First-principles data

Crystal  Space group  System  Functional  Remark  Result
namansilite (NaMnSi2O6)  -  -  Boltzmann equation in r2SCAN+U  without scattering by spins  ratio of the lattice thermal conductivity in r2SCAN+U at 300 K in the best direction to that in the worst 1.61; lattice thermal conductivity in r2SCAN+U at 300 K in the worst direction 6.37 W/(m K); mean lattice thermal conductivity at 300 K by the Boltzmann equation in r2SCAN+U 7.98 W/(m K)
Al1 Si1 Tc1  #107  -  r2SCAN+rVV10  -  net magnetic moment 0.00 μB per atom
Sr5(AsO4)3F  P63/m  -  r²SCAN  -  density 4.51 g/cm³; energy above competing phases -21 meV/atom; cohesive energy 5.17 eV/atom
S1 Sc2 Si1  #141  temperature: 300, mass of: S, mass: 80.0  Boltzmann equation in the hybrid HSE06, with S's mass set to 80  without scattering by electrons; metallic, and in good metals electrons carry most of the heat; the lattice part leaves out scattering by electrons, so may be too high  lattice thermal conductivity along b at 300 K by the Boltzmann equation in HSE06, with one element's mass changed 25.45 W/(m K); lattice thermal conductivity along c at 300 K by the Boltzmann equation in HSE06, with one element's mass changed 16.85 W/(m K)
O3-NaCrO2  -  -  r2SCAN+U  -  bulk modulus 137 GPa
Cd1 Mg1 Se2  #115  -  r2SCANh  -  electronic permittivity 4.99; lowest optical vibration at Γ 63 cm⁻¹; highest vibration at Γ, with the longitudinal shift 321 cm⁻¹
Ba1 Ge4 O9  #150  -  a fit to the RPA's screening (on r2SCAN's bands)  -  inverse range of the screening 1.37 Å⁻¹
Lu4 O9 Sr3  #146  -  r²SCAN  -  volume 15.3 Å³ per atom
B7 Re1 Tb3  #63  -  PBEsol with the coupling to phonons  -  Sommerfeld coefficient γ 17.55 mJ/(mol K²)
Cd3 Si5 Sr4  #194  spin-orbit: if heavy  phonons alone in r2SCAN, at 300 K  -  phonon-limited resistivity at 300 K 161.09 μΩ cm; mean free path of electrons at 300 K in r2SCAN, with any correction for spin-orbit coupling 2.5 nm
Ac1 Pd2 Si2  #15  -  linear response in PBEsol  -  electron-phonon coupling λ 0.49
Ge1 O6 Pt2  #58  -  r²SCAN  -  computed band gap 1.16 eV